Simulation summary

wurtzite GaN, Ga-site Mn, charge +2, spin 1, about C3v symmetry, nucleus: Ga with 4 N at 1.93 to 2.04 Å, 3.21 Å from the atom with the most spin, mean of 3 alike by DD-PBE0 on HSE06 geometries -> ⁶⁹Ga quadrupole coupling constant 29.1 MHz, Voronoi spin population of the atom 0.008 electrons
monoclinic Ga2O3, vacancy on the Ga sublattice, charge -2, spin 1/2, on the Ga site with 4 O at a mean 1.84 Å, about Cs symmetry, nucleus: Ga with 6 O at 1.87 to 2.21 Å, part of the defect, 6.55 Å from the atom with the most spin by DD-PBE0 on HSE06 geometries (remark: the state is in doubt) -> ⁶⁹Ga quadrupole coupling constant -38.2 MHz, Voronoi spin population of the atom 0.000 electrons